DFT results

formula	symmetry	system	functional	remark	result	measured
CuAl4	I4/mmm	-	DFT (r2SCAN)	-	width of the spectral range with hyperbolic behavior 0.00 eV; chroma 3; CIE L* 92; redness (a*) -1; CIELAB b* -3; minimum plasma frequency over polarization directions 8.25 eV	-
BeB2S4	I-4	-	G₀W₀@r2SCAN, with spin-orbit coupling where it matters, at 300 K	-	valence-band density of states mass from G₀W₀ 1.41 m_0	-
ZnAl4	No. 87	spin-orbit: if heavy	r2SCAN with the coupling to phonons	-	electronic heat capacity coefficient calculated with r2SCAN, after any correction for spin-orbit interaction 5.62 mJ/(mol K²)	-
BaOs4B4	No. 86	-	DFT (r2SCAN)	-	formation enthalpy -0.19 eV atom⁻¹	-
CoNiBe2	P4/mmm	(311) surface, no spin	DFT (r2SCAN)	-	work function φ 4.69 eV	-
ilmenite-type LiNbO3	-	(0001) surface	DFT (r2SCAN)	-	surface energy σ 0.33 J m-2	-
PbGeTeSe	No. 160	-	r2SCAN+rVV10	-	calculated direct band gap 0.78 eV	-
PaOs2	P63/mmc	-	r2SCAN, from the Fermi surface	-	average Drude plasma frequency 3.33 eV	-
WFe2Zn	Fm-3m	-	DFT (r2SCAN)	-	calculated E_gap 0.00 eV	-
Y5Bi4S	No. 166	-	DFT-PBEsol	-	net magnetic moment μ 0.00 μB/atom	-
LaFeF6	No. 148	-	r2SCAN+U	without LO-TO splitting	highest-frequency Γ mode without LO–TO splitting 564 cm^-1	-
anatase-type ZrO2	-	(102) surface	DFT (r2SCAN)	-	surface energy σ 1.22 J m-2	ZrO2 (amorphous): mean surface energy 0.5 J/m² (surface in air, drop solution calorimetry)
BaCu2SiTe4	I-42m	-	r2SCAN+rVV10	-	D_calc 5.68 g/cm³; E_coh per atom 3.69 eV atom⁻¹	-
Tl2TeCl6	No. 225	-	hybrid DFT (HSE06)	-	assured DOS mass md* for electrons from HSE06 1.58 m_0; HSE06 minimum same-k energy spacing from the lowest conduction band to the next near the conduction band minimum (up to 5 eV) 0.69 eV	-
LiMg2Ga4	No. 139	(107) surface	DFT (r2SCAN)	-	surface energy σ 0.58 J m-2	-
NaBaNb2O6	No. 225	-	Meep, on r2SCAN	-	wire-grid polarisation extinction ratio for 248 nm light 23.2 dB; wire grid polarizer transmission (248 nm) 50 %	-